1. Sr2RuNbO6 (P4/mmm), -0.8% biaxial strain in the (110) plane: DFT-PBE lattice parameter a 4.030 Å, lattice constant c 7.910 Å, mass density 6.014 g cm⁻³, mean nearest-neighbour distance 2.131 Å, shortest Nb nearest-neighbour distance 1.943 Å, longest center-to-vertex distance in the Nb coordination polyhedron 2.015 Å